Calculated properties

- bare (1̄11) surface of the monoclinic polymorph of ZrO₂, ordered monolayer of the thiol C6HF5S (R-SH → RS* + H*, R = pentafluorophenyl, H* on a surface anion), 2.25 molecules per nm², 1 per cell: BEEF-vdW on rev-vdW-DF2 geometries (remark: this kind of calculation missed its lab check; such changes were mostly too negative) vacuum level shift ΔE_vac on coating, excluding band bending 0.34 eV
- (111) face of bare palladium, ordered monolayer of the phosphonic acid C6H7O3P (R-PO(OH)2 → RPO3H* + ½ H2, R = phenyl), 4.36 molecules per nm², 2 per cell: rev-vdW-DF2 (remark: this kind of calculation missed its lab check; r2SCAN+rVV10's magnetism here may be an artefact; such changes were mostly too negative; without spin, though the layer may be magnetic) ΔWF upon coating -1.82 eV
- (111) face of bare nickel, ordered monolayer of the phosphonic acid C12H24F3O3P (R-PO(OH)2 → RPO3H* + ½ H2, R = 12,12,12-trifluorododecyl), 3.85 molecules per nm², 1 per cell: r²SCAN+rVV10 on rev-vdW-DF2 geometries (remark: this kind of calculation missed its lab check; such changes were mostly too negative) ΔWF upon coating 0.35 eV
- H-passivated Ge(111) surface with one H per top-layer Ge, ordered monolayer of the alkene C10H20 (Ge-H* + R-CH=CH2 → Ge-CH2CH2R*, R = octyl), 3.61 molecules per nm², 1 per cell: optB88-vdW on rev-vdW-DF2 geometries (remark: this kind of calculation missed its lab check; such changes were mostly too negative) vacuum level shift ΔE_vac on coating, excluding band bending -0.72 eV
- bare rutile TiO2(110), ordered monolayer of the phosphonic acid C4H11O3P (R-PO(OH)2 → RPO3H* + H*, R = butyl, H* on a surface anion), 3.49 molecules per nm², 2 per cell: optB88-vdW on rev-vdW-DF2 geometries (remark: this kind of calculation missed its lab check; sensitive to the slab's thickness; such changes were mostly too negative; protons moved, so the layer isn't quite the equation's product) vacuum level shift ΔE_vac on coating, excluding band bending -1.43 eV
- clean h-La₂O₃(0001) surface, ordered monolayer of the carboxylic acid C19H38O2 (R-COOH → RCOO* + H*, R = octadecyl, H* on a surface anion), 4.99 molecules per nm², 2 per cell: r²SCAN+rVV10 on rev-vdW-DF2 geometries (remark: this kind of calculation missed its lab check; such changes were mostly too negative; includes a rearrangement of the surface) vacuum level shift ΔE_vac on coating, excluding band bending -0.30 eV
- bare TiN(100), ordered monolayer of C6H6O (R-OH → RO* + ½ H2, R = phenyl), 3.74 molecules per nm², 1 per cell: rev-vdW-DF2 (remark: this kind of calculation missed its lab check; such changes were mostly too negative) ΔWF upon coating 0.86 eV
- (111) face of bare rhodium, ordered monolayer of the amine C12H27N (R-NH2 → RNH2*, R = dodecyl), 4.6 molecules per nm², 2 per cell: BEEF-vdW on rev-vdW-DF2 geometries (remark: this kind of calculation missed its lab check; such changes were mostly too negative) ΔWF upon coating -3.05 eV
- (111) face of bare gold, ordered monolayer of the carboxylic acid C12H24O3 (R-COOH → RCOO* + ½ H2, R = 11-hydroxyundecyl), 5.49 molecules per nm², 2 per cell: r²SCAN+rVV10 on rev-vdW-DF2 geometries (remark: this kind of calculation missed its lab check; such changes were mostly too negative; without the herringbone reconstruction) ΔWF upon coating -0.96 eV
- (100) face of bare copper, ordered monolayer of the amine C10H6F17N (R-NH2 → RNH2*, R = 1H,1H,2H,2H-perfluorodecyl), 2.63 molecules per nm², 1 per cell: r²SCAN+rVV10 on rev-vdW-DF2 geometries (remark: this kind of calculation missed its lab check; such changes were mostly too negative) ΔWF upon coating -1.01 eV
- clean (101̄0) facet of AlN, ordered monolayer of the amine C10H6F17N (R-NH2 → RNH2*, R = 1H,1H,2H,2H-perfluorodecyl), 2.16 molecules per nm², 1 per cell: optB88-vdW on rev-vdW-DF2 geometries (remark: this kind of calculation missed its lab check; such changes were mostly too negative; protons moved, so the layer isn't quite the equation's product) vacuum level shift ΔE_vac on coating, excluding band bending -0.89 eV
- unpassivated (110) face of rutile-structured GeO₂, ordered monolayer of the phosphonic acid C12H27O3P (R-PO(OH)2 → RPO3H* + H*, R = dodecyl, H* on a surface anion), 4.2 molecules per nm², 3 per cell: BEEF-vdW on rev-vdW-DF2 geometries (remark: this kind of calculation missed its lab check; sensitive to the slab's thickness; such changes were mostly too negative; not every molecule is bonded to the surface; a proton has passed between the heads, so the equation gives their average form) vacuum level shift ΔE_vac on coating, excluding band bending -1.98 eV